Calculated properties

Within PBEsol, a tetragonal CrMn2Ga(1 1 0) slab [P4/mmm, #123] (4.0 Å thick film) (remark: doubtful) is found to have a density of states within about 0.2 eV of the Fermi level of 0.582 states/eV per atom, a spin polarisation near the Fermi level of -18.71 % and a largest spin moment on one atom of 2.382 μB.
A sheet of CdI2-type silicon disulfide (3-layer slab) was studied in HSE06+D3, where its cleavage energy equals 0.27 J/m2.
A sheet of In2ZrI6 [R-3] (3 layers) was studied in rVV10, where its computed band gap equals 1.35 eV.
Within mBEEF, a tetragonal ordered MgSe0.5Te0.5(1 1 0) slab [P4/mmm, #123] (14.3 Å thick film) is found to have an ionization energy of 5.55 eV.
a tetragonal TiPtAu(1 0 0) slab [P4/nmm, #129] (10.1 Å thick film) was studied in TM, where its density of states within about 0.2 eV of the Fermi level equals 0.767 states/eV per atom.
Within PBEsol, Au substituting for Ca in K2NiF4-type Ca2SiO4 [I4/mmm] (1 in 10) is found to have a substitution energy of 8.62 eV.
A neutral C interstitial in Cu7BiO12 [Im-3] (40-atom cell) was studied in vdW-DF2, where its density of states within about 0.4 eV of the Fermi level equals 0.412 states/eV per atom.
Within r²SCAN+SOC, a B2 LaTl(1 1 0) slab (8.3 Å thick film) is found to have a density of states within about 0.2 eV of the Fermi level of 1.330 states/eV per atom.
Within r2SCAN, the point defect He_{i}^{0} in tetragonal YRhAl5 [P4/mmm, #123] (periodic cell with 56 atoms) (remark: doubtful) is found to have a density of states within about 0.4 eV of the Fermi level of 0.227 states/eV per atom.
A neutral Ag-on-Y antisite in YAg5 [F-43m] (24-atom cell) was studied in HSE06, where its density of states within about 0.4 eV of the Fermi level equals 0.382 states/eV per atom.
Within PBEsol, the point defect Va_{Rh}^{0} (14-fold site) in trigonal La3Rh9B2Ge [P-3m1, #164] (30 atoms per supercell, pure elements as reference) is found to have a formation energy of 1.10 eV.
The point defect Ni_{Si}^{0} in tetragonal VNi6Si [P4/mmm, #123] (32 atoms per supercell, pure elements as reference) was studied in PBEsol, where its formation energy equals 1.69 eV.
Within r2SCAN, orthorhombic Cu2HgSiS2Se2 [Fmm2, #42] is found to have a lattice constant a of 7.919 Å, a lattice constant b of 7.965 Å and a lattice constant c of 10.57 Å.
Within r2SCAN, a tetragonal CoPt2(1 1 0) slab [I4/mmm, #139] (9.6 Å thick film) is found to have a mean distance to the nearest neighbour of 2.599 Å, a distance between the film's outermost nuclei of 7.618 Å and a shortest distance between two atoms of 2.574 Å.
A neutral Au-on-Ga antisite in Sr2Au3Ga [Pmm2] (24-atom cell, from the pure elements) was studied in PBEsol, where its formation energy equals -0.02 eV.
Within HSE06, the (11-20) surface of YbAl2Si2 [P-3m1] (8.3 Å film) (remark: doubtful) is found to have a computed band gap of 0.40 eV.
The (101) surface of Sc5Ni4Zn [P4/mmm] (12.4 Å film) was studied in HSE06, where its work function equals 3.65 eV.
LaYNiCu [Amm2] was studied in r²SCAN+rVV10, where its density of states within about 0.4 eV of the Fermi level equals 0.785 states/eV per atom.
Within PET-MAD-S 1.6+D3(BJ) (machine-learned potential), the point defect Au_{Cd} in trigonal RaCd2Sb2 [P-3m1, #164] (1 of 12 replaced) is found to have a substitution energy of 0.54 eV.
Within PET-MAD-S 1.6+D3(BJ) (machine-learned potential), triclinic ordered BTe0.25Se0.75S [P1, #1] is found to have a volume of 24.5 Å³/atom.
A sheet of rhombohedral CaBi2S4 [R-3m, #166] (1L) was studied in r2SCAN, where its ionization energy equals 6.72 eV.
a rhombohedral Ru2Rh2Co3(11-20) slab [R3m, #160] (6.5 Å thick film) was studied in PBEsol, where its surface energy equals 2.80 J/m2.
Within HSE12, monoclinic SrYAuSe3 [P2_1/m, #11] is found to have a computed band gap of 1.46 eV.
Within MACE-MPA-0 (machine-learned potential), IrRh2Co4 [Imm2] is found to have a volume of 12.6 Å³/atom.
Within HISS, the point defect Va_{La}^{0} in cubic LaPtCu4 [F-43m, #216] (periodic cell with 24 atoms) is found to have a density of states within about 0.4 eV of the Fermi level of 0.322 states/eV per atom.
Within r2SCAN, the point defect Zr_{Au} in tetragonal TiAu2 [I4/mmm, #139] (1 of 18 replaced) is found to have a density of states within about 0.4 eV of the Fermi level of 0.582 states/eV per atom, a spin polarisation near the Fermi level of 21.13 %, a net spin moment of the cell of 7.962 μB and a largest spin moment on one atom of 0.980 μB.
Within WC, the point defect Ag_{Ni} in tetragonal NiAl2O4 (nickel aluminate) [I4_1/amd, #141] (1 of 4 replaced) (remark: doubtful: it includes the strain energy of another functional's geometry) is found to have a substitution energy of 1.61 eV.
Within vdW-DF2, the (100) surface of SrAu2SnS4 [I222] (16.2 Å film) is found to have an electron affinity of 4.82 eV.
orthorhombic Cs2MgBr3Cl [Immm, #71] was studied in revPBE0, where its shear modulus (Hill average) equals 6.76 GPa, its Young's modulus (Hill average) equals 17.17 GPa, its highest zone-centre vibration of the computed cell equals 220.2 cm⁻¹, its energy of mixing from Cs2MgCl4 and Cs2MgBr4 in the I4/mmm structure equals -2.505 meV/atom, its Poisson's ratio (Hill average) equals 0.270 and its longitudinal speed of sound in a polycrystal equals 2.458 km/s.
WMoRu6 [P-3m1] was studied in HSE06, where its density of states within about 0.4 eV of the Fermi level equals 0.839 states/eV per atom.
triclinic SrAs2Se3S [P1, #1] was studied in PBEsol, where its transverse speed of sound in a polycrystal equals 1.274 km/s and its elastic Debye temperature equals 141.8 K.
The point defect N_{O} (site 8 of 8) in monoclinic ordered Ta1.5Nb0.5O5 [Cm, #8] (N doping level: 10%) was studied in HSE06, where its computed widest gap near the Fermi level equals 2.612 eV, its computed gap between filled and empty levels equals 2.612 eV, its net spin moment of the cell equals 1 μB and its largest spin moment on one atom equals 0.603 μB.